DFT results

When interstitial C in wurtzite AlN (space group P63mc) (charge 0, spin 1, about Cs symmetry, nucleus: N with 4 Al at 1.86 to 1.90 Å, 2.98 Å from the atom with the most spin, mean of 2 alike) is calculated with HSE06 hybrid DFT (remark: the ground state is unsure), the smallest-magnitude principal value of the ¹⁴N hyperfine tensor is 3.89 MHz, the ¹⁴N HFC principal value A_ii (second largest in magnitude) is 3.92 MHz, the largest-magnitude principal component of the nitrogen-14 hyperfine interaction is 6.28 MHz and the core spin-polarisation contribution to the ¹⁴N Fermi contact term is -0.60 MHz. When a C atom (bonded to 2 H, C and Al; C-C 1.54 Å, C-Al 2.00 Å; one of 2 alike) of intact adsorbed Al(iBu)3 on (101) surface of α-cristobalite SiO₂ with a single-silanol density of 4.9 nm⁻² (adsorbate coverage of 0.61 per nm²) is calculated with HSE06 ΔSCF on r2SCAN+rVV10 geometries (remark: its lab check passed, but had no case like this), the carbon 1s ionisation energy referred to the adsorbate-free surface's vacuum level after calibration against a single measured line is 288.37 eV. When the gas-phase dissociative ionization e⁻ + SnF(NH2)3 → Sn(NH2)3⁺ + F + 2 e⁻ is calculated with PBE0-D3(BJ)//ωB97X-D3(BJ) (remark: not checked against measurements; a structure keeps a stray imaginary mode), the 0 K thermochemical threshold energy is 11.45 eV. We ran rev-vdW-DF2//r2SCAN+rVV10 on the reaction MoO2Cl2 → MoO2Cl* + Cl* at a full inhibitor layer of acetylacetone (enol) (bound by Hacac → C5H7O2* + ½ H2; 3.3 per nm²) on Mo (110), bare (supercell area of 1.54 nm²) (remark: not checked against measurements; an unconfirmed saddle; the adsorbed precursor is ionized, so this holds only at about one per cell) and found that its activation energy from the adsorbed state is 1.33 eV. We ran PBE0-D3(BJ)//ωB97X-D3(BJ) on the gas-phase DEA reaction SbF₃ + e⁻ → SbF₂ + F⁻ (remark: not checked against measurements) and found that its 0 K thermochemical threshold energy is 1.60 eV. When a substitutional B impurity at the In site in ZnInGaO₄ (space group R3m) (ordered host, q = 0, B relaxes off-site to an interstitial-like position next to a vacancy, n_def = 1 × 10²⁰ cm⁻³) is calculated with HSE06 (partly with r2SCAN force constants) + T-matrix and Boltzmann transport (remark: the same calculation in r2SCAN missed its lab check; the real, disordered material conducts heat much less well), the average phonon-defect relaxation rate 1/τ at 0.5 THz, mass mismatch only is 0.011 ns⁻¹, the average phonon-defect relaxation rate 1/τ at 1 THz, mass mismatch only is 0.17 ns⁻¹, the average phonon-defect relaxation rate 1/τ at 1.5 THz, mass mismatch only is 0.81 ns⁻¹, the average phonon-defect relaxation rate 1/τ at 2 THz, mass mismatch only is 1.9 ns⁻¹, the average phonon-defect relaxation rate 1/τ at 3 THz, mass mismatch only is 12 ns⁻¹ and the average phonon-defect relaxation rate 1/τ at 4 THz, mass mismatch only is 30 ns⁻¹. When the gas-phase ion-pair formation e⁻ + Ga(NEt2)3 → Ga(NEt2)2⁻ + NEt2⁺ (rearranged) + e⁻ is calculated with PBE0-D3(BJ)//ωB97X-D3(BJ) (remark: not checked against measurements), the 0 K thermochemical threshold energy is 6.65 eV. When the recoil ejection of H from the surface of Si0.5Ge0.5(100)-(2×1), with one H on each dimer atom, then modified (added HF: 0.8 per nm²) (kick along the outward normal to the H atom, which has 1 H-Ge bond to the surface and is outermost, 1.22 nm² cell at 0 K) is calculated with HSE06 on r2SCAN geometries (remark: not checked against measurements), the unrelaxed binding energy of H (cost of removal as a neutral atom, all atoms fixed) is 3.15 eV.